Computed values

LiTaIrAl [F-43m] was studied in PBEsol, where its hole effective mass (harmonic mean over directions) equals 0.271 m_e, its G_VRH equals 106.1 GPa, its isotropic Young's modulus in the Voigt–Reuss–Hill (VRH) scheme equals 268.4 GPa, its stiffness matrix element C11 equals 278.6 GPa and its stiffness matrix element C12 equals 146.2 GPa.
Zr2N2O [I4/mmm] (+1% equibiaxial strain in (100)) was studied in GLLB-SC (remark: doubtful), where its hole effective mass (harmonic mean over directions) equals 0.880 m_e.
cubic BaTiO3 [Pm-3m] (-0.8% equibiaxial strain in (001)) was studied in LDA (remark: doubtful), where its hole effective mass (harmonic mean over directions) equals 1.136 m_e.
Within AM05, MgGeO3 [R3] (R3-ordered, unlike-pair fraction 88%) (remark: doubtful) is found to have a hole effective mass (harmonic mean over directions) of 2.354 m_e.